{"compound": "Si (silicon)", "system": "defect pair of an interstitial Li atom and a substitutional Pt dopant (Li_{i}–Pt_{Si}), charge -1, spin 1, about Cs symmetry, nucleus: Si with 4 Si at 2.35 to 2.36 Å, 3.82 Å from the atom with the most spin, mean of 2 alike", "method": "DD-PBE0 on HSE06 geometries", "remark": "the ground state is unsure; sensitive to the k-mesh", "net spin within the atom's Voronoi cell [electrons]": 0.040}